Computed values

Task: estimate the r²SCAN result for diffusion of the Si self-interstitial along the (111) twin boundary in MnP-type NiSi (remark: not checked against measurements; the defect's lowest form includes an antisite, and might come apart).
Answer: ΔE_seg (reference: same defect in bulk NiSi, negative = segregation favored) -2.01 eV